Q: What does DFT-r2SCAN give for 1T-NbS2 (remark: doubtful: it includes the strain energy of another functional's geometry)?
A: The relative energy vs. the R3m polymorph is 27.23 meV per atom.

Task: estimate the r2SCANh result for In4AlP3SbAs (space group Cm) (P1 configuration, 67% heteroatomic pairs).
Answer: computed energy gap 1.18 eV

Q: What does PBEsol+DMFT give for Fe5Pd6Ge (space group Immm)?
A: The largest persistent d-electron local moment in the paramagnet is 2.789 μB and the largest instantaneous d-shell magnetic moment is 2.924 μB.

Task: estimate the r2SCAN+rVV10 result for GaAlSe2 (space group P-6m2).
Answer: directional harmonic mean hole mass ⟨1/mh*⟩⁻¹ 0.388 m0